Computed values

Ag2InAlSe2S2 (C2) by Boltzmann equation in r²SCAN => off-diagonal share of the lattice thermal conductivity at 300 K from r2SCAN Boltzmann transport 20.50 %, lattice thermal conductivity anisotropy ratio κ_max/κ_min at 300 K (BTE, r2SCAN) 1.31, lattice thermal conductivity along the least conductive direction at 300 K (BTE, r2SCAN) 0.48 W m⁻¹ K⁻¹, ⟨Γ/ω⟩ (phonon BTE, r2SCAN, 300 K) 5.14 %, orientation-averaged phonon thermal conductivity at 300 K from r²SCAN Boltzmann transport calculations 0.55 W m⁻¹ K⁻¹
monoclinic Ca2Zr3O8 (#12) by Boltzmann equation in r²SCAN => off-diagonal share of the lattice thermal conductivity at 300 K from r2SCAN Boltzmann transport 5.98 %, lattice thermal conductivity anisotropy ratio κ_max/κ_min at 300 K (BTE, r2SCAN) 1.58, lattice thermal conductivity along the least conductive direction at 300 K (r2SCAN) 4.65 W m⁻¹ K⁻¹, ⟨Γ/ω⟩ (phonon BTE, r2SCAN, 300 K) 2.06 %, orientation-averaged phonon thermal conductivity at 300 K from r²SCAN Boltzmann transport calculations 6.25 W m⁻¹ K⁻¹
Hg2ZnSe2S (Cmc21) by Boltzmann equation in r²SCAN+rVV10 => off-diagonal share of the lattice thermal conductivity at 300 K from r2SCAN Boltzmann transport 20.12 %, lattice thermal conductivity anisotropy ratio κ_max/κ_min at 300 K (BTE, r2SCAN) 1.45, lattice thermal conductivity along the least conductive direction at 300 K (BTE, r2SCAN) 0.40 W m⁻¹ K⁻¹, ⟨Γ/ω⟩ (phonon BTE, r2SCAN, 300 K) 6.66 %, orientation-averaged phonon thermal conductivity at 300 K from r²SCAN Boltzmann transport calculations 0.47 W m⁻¹ K⁻¹
tetragonal AgMg2InTe4 (#121) by Boltzmann equation in r²SCAN+rVV10 => off-diagonal share of the lattice thermal conductivity at 300 K from r2SCAN Boltzmann transport 2.87 %, lattice thermal conductivity anisotropy ratio κ_max/κ_min at 300 K (BTE, r2SCAN) 1.07, lattice thermal conductivity along the least conductive direction at 300 K (BTE, r2SCAN) 2.37 W m⁻¹ K⁻¹, ⟨Γ/ω⟩ (phonon BTE, r2SCAN, 300 K) 1.68 %, average lattice thermal conductivity at 300 K (r2SCAN+rVV10) 2.5 W m⁻¹ K⁻¹
monoclinic strontium metaniobate by Boltzmann equation in r²SCAN => off-diagonal share of the lattice thermal conductivity at 300 K from r2SCAN Boltzmann transport 14.51 %, lattice thermal conductivity anisotropy ratio κ_max/κ_min at 300 K (BTE, r2SCAN) 1.43, lattice thermal conductivity along the least conductive direction at 300 K (BTE, r2SCAN) 3.55 W m⁻¹ K⁻¹, ⟨Γ/ω⟩ (phonon BTE, r2SCAN, 300 K) 2.22 %, orientation-averaged phonon thermal conductivity at 300 K from r²SCAN Boltzmann transport calculations 4.07 W m⁻¹ K⁻¹, direction-averaged κ_L (r2SCAN, 300 K, 20 nm grains) 2.27 W m⁻¹ K⁻¹
rhombohedral BaSrO2 (#166) by Boltzmann equation in r²SCAN => off-diagonal share of the lattice thermal conductivity at 300 K from r2SCAN Boltzmann transport 5.76 %, lattice thermal conductivity anisotropy ratio κ_max/κ_min at 300 K (BTE, r2SCAN) 1.01, lattice thermal conductivity along the least conductive direction at 300 K (BTE, r2SCAN) 3.91 W m⁻¹ K⁻¹, ⟨Γ/ω⟩ (phonon BTE, r2SCAN, 300 K) 4.68 %, r2SCAN direction-averaged lattice thermal conductivity κ_L at 300 K 3.93 W m⁻¹ K⁻¹
Ag2CdGeTe4 (I-4) by Boltzmann equation in r²SCAN+rVV10 => off-diagonal share of the lattice thermal conductivity at 300 K from r2SCAN Boltzmann transport 11.76 %, lattice thermal conductivity anisotropy ratio κ_max/κ_min at 300 K (BTE, r2SCAN) 1.07, lattice thermal conductivity along the least conductive direction at 300 K (BTE, r2SCAN) 0.80 W m⁻¹ K⁻¹, ⟨Γ/ω⟩ (phonon BTE, r2SCAN, 300 K) 5.38 %, orientation-averaged phonon thermal conductivity at 300 K from r²SCAN Boltzmann transport calculations 0.83 W m⁻¹ K⁻¹
RuAsTe (P21/c) by Boltzmann equation in r²SCAN+rVV10 => off-diagonal share of the lattice thermal conductivity at 300 K from r2SCAN Boltzmann transport 0.46 %, lattice thermal conductivity anisotropy ratio κ_max/κ_min at 300 K (BTE, r2SCAN) 1.17, lattice thermal conductivity along the least conductive direction at 300 K (BTE, r2SCAN) 22.07 W m⁻¹ K⁻¹, ⟨Γ/ω⟩ (phonon BTE, r2SCAN, 300 K) 0.19 %, average lattice thermal conductivity at 300 K (r2SCAN+rVV10) 24.23 W m⁻¹ K⁻¹
tetragonal Li2SrGeS4 (#121) by Boltzmann equation in r²SCAN => off-diagonal share of the lattice thermal conductivity at 300 K from r2SCAN Boltzmann transport 4.58 %, lattice thermal conductivity anisotropy ratio κ_max/κ_min at 300 K (BTE, r2SCAN) 1.26, lattice thermal conductivity along the least conductive direction at 300 K (r2SCAN) 2.83 W m⁻¹ K⁻¹, ⟨Γ/ω⟩ (phonon BTE, r2SCAN, 300 K) 2.10 %, orientation-averaged phonon thermal conductivity at 300 K from r²SCAN Boltzmann transport calculations 3.32 W m⁻¹ K⁻¹
Ruddlesden–Popper Sr3Sn2O7 (#36) by Boltzmann equation in r²SCAN => off-diagonal share of the lattice thermal conductivity at 300 K from r2SCAN Boltzmann transport 23.32 %, lattice thermal conductivity anisotropy ratio κ_max/κ_min at 300 K (BTE, r2SCAN) 1.36, lattice thermal conductivity along the least conductive direction at 300 K (BTE, r2SCAN) 2.05 W m⁻¹ K⁻¹, ⟨Γ/ω⟩ (phonon BTE, r2SCAN, 300 K) 3.78 %, r2SCAN direction-averaged lattice thermal conductivity κ_L at 300 K 2.45 W m⁻¹ K⁻¹
Cd3BeO4 (Pmn21) by Boltzmann equation in r²SCAN => off-diagonal share of the lattice thermal conductivity at 300 K from r2SCAN Boltzmann transport 4.84 %, κ_ph anisotropy (most conductive over least conductive direction) at T = 300 K in r2SCAN 1.48, lattice thermal conductivity along the least conductive direction at 300 K (r2SCAN) 3.84 W m⁻¹ K⁻¹, average frequency-normalised phonon broadening at 300 K at the r2SCAN level 1.9 %, orientation-averaged phonon thermal conductivity at 300 K from r²SCAN Boltzmann transport calculations 4.79 W m⁻¹ K⁻¹
chalcopyrite cadmium silicon arsenide (#122) by Boltzmann equation in r²SCAN => off-diagonal share of the lattice thermal conductivity at 300 K from r2SCAN Boltzmann transport 1.52 %, lattice thermal conductivity anisotropy ratio κ_max/κ_min at 300 K (BTE, r2SCAN) 1.11, lattice thermal conductivity along the least conductive direction at 300 K (r2SCAN) 7.10 W m⁻¹ K⁻¹, ⟨Γ/ω⟩ (phonon BTE, r2SCAN, 300 K) 0.99 %, orientation-averaged phonon thermal conductivity at 300 K from r²SCAN Boltzmann transport calculations 7.66 W m⁻¹ K⁻¹
rhombohedral Pb2SeS (#166) by Boltzmann equation in r²SCAN+rVV10 => off-diagonal share of the lattice thermal conductivity at 300 K from r2SCAN Boltzmann transport 17.60 %, lattice thermal conductivity anisotropy ratio κ_max/κ_min at 300 K (BTE, r2SCAN) 1.05, lattice thermal conductivity along the least conductive direction at 300 K (BTE, r2SCAN) 1.35 W m⁻¹ K⁻¹, ⟨Γ/ω⟩ (phonon BTE, r2SCAN, 300 K) 7.59 %, orientation-averaged phonon thermal conductivity at 300 K from r²SCAN Boltzmann transport calculations 1.37 W m⁻¹ K⁻¹
Li5NbO5 (C2/m) by Boltzmann equation in r²SCAN => off-diagonal share of the lattice thermal conductivity at 300 K from r2SCAN Boltzmann transport 18.88 %, κ_ph anisotropy (most conductive over least conductive direction) at T = 300 K in r2SCAN 2.48, lattice thermal conductivity along the least conductive direction at 300 K (r2SCAN) 2.57 W m⁻¹ K⁻¹, average frequency-normalised phonon broadening at 300 K at the r2SCAN level 5.6 %, orientation-averaged phonon thermal conductivity at 300 K from r²SCAN Boltzmann transport calculations 3.94 W m⁻¹ K⁻¹
orthorhombic Ru2Ge3 by Boltzmann equation in r²SCAN => off-diagonal share of the lattice thermal conductivity at 300 K from r2SCAN Boltzmann transport 20.57 %, lattice thermal conductivity anisotropy ratio κ_max/κ_min at 300 K (BTE, r2SCAN) 1.39, lattice thermal conductivity along the least conductive direction at 300 K (BTE, r2SCAN) 2.30 W m⁻¹ K⁻¹, ⟨Γ/ω⟩ (phonon BTE, r2SCAN, 300 K) 1.58 %, r2SCAN direction-averaged lattice thermal conductivity κ_L at 300 K 2.69 W m⁻¹ K⁻¹
tetragonal Zn2SnGeP4 (#82) by Boltzmann equation in r²SCAN => off-diagonal share of the lattice thermal conductivity at 300 K from r2SCAN Boltzmann transport 0.24 %, lattice thermal conductivity anisotropy ratio κ_max/κ_min at 300 K (BTE, r2SCAN) 1.02, lattice thermal conductivity along the least conductive direction at 300 K (BTE, r2SCAN) 31.99 W m⁻¹ K⁻¹, ⟨Γ/ω⟩ (phonon BTE, r2SCAN, 300 K) 0.63 %, orientation-averaged phonon thermal conductivity at 300 K from r²SCAN Boltzmann transport calculations 32.48 W m⁻¹ K⁻¹